Computed values

crystal & space group & case & theory & result \\
\hline
Al$_{3}$Ru$_{5}$Ti$_{2}$ & P$\bar{1}$ & - & r²SCAN & density of states within about 0.4 eV of the Fermi level 0.571 states/eV per atom \\
PdTl$_{2}$Cl$_{3}$Br & Amm2 & zinc atom occupying a thallium lattice site, 1 of 8 replaced & PET-OMAD-S (machine-learned potential) & substitution energy 1.12 eV \\